- CH2C(CH)O adsorbed on Ni(111): rev-vdW-DF2 minimum bond length from adsorbed-species carbon to surface nickel 1.92 Å, minimum bond length from adsorbed-species oxygen to surface nickel 1.97 Å, longest C-H bond length in the adsorbate 1.11 Å, longest intra-adsorbate C-C bond length 1.48 Å, intra-adsorbate C–O bond length 1.35 Å
- CCCHCHCC on the Al/Ni-terminated (110) surface of NiAl: rev-vdW-DF2 minimum bond length from adsorbed-species carbon to surface nickel 1.93 Å, minimum bond length from adsorbed-species carbon to surface aluminum 2.04 Å, longest intra-adsorbate C-C bond length 1.41 Å, intra-adsorbate C–H bond length 1.09 Å
- CH₃CH(O)CH₂NC adsorbed on δ-Ni₂Si(100) (b < a < c setting) with Ni termination: rev-vdW-DF2 minimum bond length from adsorbed-species carbon to surface nickel 1.79 Å, minimum bond length from adsorbed-species nitrogen to surface nickel 1.97 Å, minimum bond length from adsorbed-species oxygen to surface silicon 1.72 Å, longest C-N bond length in the adsorbate 1.46 Å, longest intra-adsorbate C-C bond length 1.54 Å, intra-adsorbate C–O bond length 1.44 Å